Computed values

Ca-Pd-Sn compound Ca2Pd6Sn (P-3m1) / PET-MAD-S 1.6 (machine-learned potential) / modulus of rigidity (Hill average) 23.62 GPa / E_Hill 65.78 GPa / C11 145.8 GPa / C12 71.95 GPa / C13 87.22 GPa / C33 132.1 GPa
low-temperature orthorhombic NaCN(0 0 1) (Pmmn), 19.4 Å film / r²SCAN / electron affinity χ 2.55 eV